Calculated properties

MoSe2: monolayer MoSe2 with 3 H added and 2 Se removed, structure aabb47
functional: PBEsol
energy relative to the starting structure: -3.31 eV

monoclinic SrOsO5 in P2_1/c
functional: G0W0@r2SCAN
calculated G0W0 band gap: 3.28 eV